With transition-state theory on rev-vdW-DF2//r2SCAN+rVV10, we obtain for the reaction MoO2Cl2 → MoOCl2* + O* at a full inhibitor layer of butylphosphonic acid (bound by BuPO3H2 → PC4H10O3* + ½ H2; 5.9 per nm²) on clean (110) facet of Mo (at a gas pressure of 10 Pa, in a 1.54 nm² simulation cell) (remark: not checked against measurements; a structure isn't fully relaxed; from a constrained structure, not a true saddle; its electronic state is in doubt; the adsorbed precursor is ionized, so this holds only at about one per cell; the inhibitors move aside, over an unknown barrier; with estimated vibrations) a base-10 logarithm of the unimolecular rate constant from the adsorbed state in s⁻¹ at 400 °C of -29.6.

With transition-state theory on rev-vdW-DF2//r2SCAN+rVV10, we obtain for the reaction Mo(PhEt)2 → C16H19Mo* + H* (by C-H scission, on the surface's metal atoms; Mo(PhEt)2 = bis(ethylbenzene)molybdenum) at a full inhibitor layer of butanal (bound by butanal → C4H7O* + ½ H2; 5.6 per nm²), less one molecule per cell, on clean (100)-oriented TiN surface (at a gas pressure of 10 Pa, in a 1.78 nm² simulation cell) (remark: not checked against measurements; from a constrained structure, not a true saddle; with estimated vibrations) a base-10 logarithm of the unimolecular rate constant from the adsorbed state in s⁻¹ at 250 °C of -10.7.

With transition-state theory on rev-vdW-DF2//r2SCAN+rVV10, we obtain for the reaction Si(nPr)Cl3 → SiC3H7Cl* + Cl* + Cl* (in which further bonds part too; Si(nPr)Cl3 = trichloro(propyl)silane) on bare W(110) (1.13 nm² cell, gas at 10 Pa) (remark: this method missed its lab check on sticking probabilities; a lower path may exist) a base-10 logarithm of the unimolecular rate constant from the adsorbed state in s⁻¹ at 250 °C of 9.0.

Calculations on the reaction [C2H3O2]* + HfI4 → I* + [C2H3O2]HfI3 at a full inhibitor layer of acetic acid (bound by AcOH + NH2* → C2H3O2* + NH3; 4.3 per nm²) on amorphous Si3N4 with 4.3×10¹⁴ cm⁻² NH2 and 4.3×10¹⁴ cm⁻² NH (at a gas pressure of 10 Pa, in a 1.16 nm² simulation cell) with transition-state theory on ωB97M-V//r2SCAN+rVV10 (remark: not checked against measurements; its edge-sharing tetrahedra may be unusually reactive; one patch of a glass that a learned potential made; the slab has a lower form; with estimated vibrations) yield a base-10 logarithm of the unimolecular rate constant from the adsorbed state in s⁻¹ at 250 °C of -15.5.

Calculations on the reaction O-H* + Mo(C6H6)2 → O-Mo(C6H6)(C6H6·H)* at a full inhibitor layer of bis(dimethylamino)dimethylsilane (bound by SiMe2(NMe2)2 + H* → SiC4H12N* + C2H7N; 2.1 per nm²) on amorphous SiO2 with 4.1 OH per nm² (1.45 nm² cell, gas at 10 Pa) with transition-state theory on ωB97M-V//r2SCAN+rVV10 (remark: not checked against measurements; one patch of a glass that a learned potential made; the slab has a lower form; with estimated vibrations) yield a base-10 logarithm of the unimolecular rate constant from the adsorbed state in s⁻¹ at 250 °C of -13.1.

With transition-state theory on HSE06-D3(BJ)//r2SCAN+rVV10, we obtain for the reaction O-H* + Ru(tmm)(CO)3 → O-Ru(CO)3(tmm·H)* (Ru(tmm)(CO)3 = tricarbonyl(trimethylenemethane)ruthenium) at a full inhibitor layer of butanethiol (bound by BuSH + OH* → C4H9S* + H2O; 2.7 per nm²), less one molecule per cell, on amorphous TiO2 with 4.1 OH per nm² (1.46 nm² cell, gas at 10 Pa) (remark: not checked against measurements; one patch of a glass that a learned potential made; with estimated vibrations) a base-10 logarithm of the unimolecular rate constant from the adsorbed state in s⁻¹ at 250 °C of 3.4.

With transition-state theory on rev-vdW-DF2//r2SCAN+rVV10, we obtain for the reaction SiPh(OMe)3 → SiPh(OMe)2* + OMe* (SiPh(OMe)3 = trimethoxy(phenyl)silane) on amorphous HfO2 with 6.7 OH per nm² (1.19 nm² cell, gas at 10 Pa) (remark: this method missed its lab check on sticking probabilities; a lower path may exist; a proton moves first, over the path's highest saddle; includes a surface proton's move; one patch of a glass that a learned potential made; other bonds change too) a base-10 logarithm of the unimolecular rate constant from the adsorbed state in s⁻¹ at 250 °C of 12.5.

Calculations on the reaction MoCl5 → MoCl4* + Cl* at a full inhibitor layer of acetylacetone (enol) (bound by Hacac + OH* → C5H7O2* + H2O; 2.8 per nm²), less one molecule per cell, on model of the native oxide film on cobalt, wurtzite CoO(0001) with bridging OH at a surface density of 5.7 nm⁻² (at a gas pressure of 10 Pa, in a 1.40 nm² simulation cell) with transition-state theory on HSE06-D3(BJ)//r2SCAN+rVV10 (remark: not checked against measurements; its electronic state is in doubt; with estimated vibrations) yield a base-10 logarithm of the unimolecular rate constant from the adsorbed state in s⁻¹ at 400 °C of 3.6.

Calculations on the reaction HfCl4 → HfCl3* + Cl* (opening one of the surface's Si-Si bonds) on Si(100)-(2×1):Cl with one Cl per dimer atom (at a gas pressure of 10 Pa, in a 1.18 nm² simulation cell) with transition-state theory on optB88-vdW//r2SCAN+rVV10 (remark: r2SCAN+rVV10 missed its lab check on sticking probabilities; a higher saddle may lie on the way; a lower path may exist; the saddle covers only part of the step; with estimated vibrations) yield a base-10 logarithm of the unimolecular rate constant from the adsorbed state in s⁻¹ at 250 °C of -10.2.

With transition-state theory on optB88-vdW//r2SCAN+rVV10, we obtain for the reaction RuCp2 → C10H9Ru* + H* (by C-H scission; RuCp2 = bis(cyclopentadienyl)ruthenium) at a full inhibitor layer of acetic acid (bound by AcOH → C2H3O2* + ½ H2; 7.6 per nm²) on bare Ru(0001) (1.57 nm² cell, gas at 10 Pa) (remark: not checked against measurements; from a constrained structure, not a true saddle; the inhibitors move aside, over an unknown barrier; with estimated vibrations) a base-10 logarithm of the unimolecular rate constant from the adsorbed state in s⁻¹ at 250 °C of -49.7.

With transition-state theory on optB88-vdW//r2SCAN+rVV10, we obtain for the reaction [C4H9S]* + Hf(MeCp)2Me(OMe) → Me* + [C4H9S]Hf(MeCp)2(OMe) (Hf(MeCp)2Me(OMe) = methoxo(methyl)bis(methylcyclopentadienyl)hafnium) at a full inhibitor layer of butanethiol (bound by BuSH → C4H9S* + ½ H2; 6.1 per nm²), less one molecule per cell, on bare Cu(111) (1.48 nm² cell, gas at 10 Pa) (remark: not checked against measurements; from a constrained structure, not a true saddle; with estimated vibrations) a base-10 logarithm of the unimolecular rate constant from the adsorbed state in s⁻¹ at 250 °C of -29.3.

Calculations on the reaction Ru(dmbd)(CO)2* + H2 → RuH(CO)2(dmbd·H)* on Ru(dmbd)(CO)2* on a-Al2O3 (7.2 OH per nm²), formed via Ru(dmbd)(CO)3 → Ru(dmbd)(CO)2* + CO (at a gas pressure of 10 Pa, in a 1.11 nm² simulation cell) with transition-state theory on ωB97M-V//r2SCAN+rVV10 (remark: not checked against measurements; a higher saddle may lie on the way; an unconfirmed saddle; from a constrained structure, not a true saddle; one patch of a glass that a learned potential made; the slab has a lower form) yield a base-10 logarithm of the unimolecular rate constant from the adsorbed state in s⁻¹ at 250 °C of 0.4.